DFT results

We ran rev-vdW-DF2 on the elementary step Si3H8(ads) + Br(ads) → SiH3SiH2SiH2(ads) + HBr(ads) on ScSi(010) (Sc/Si termination, axes c < a < b) (remark: not checked against measurements; an adsorbate has partly split) and found that its reaction energy (each species adsorbed separately) is 2.28 eV.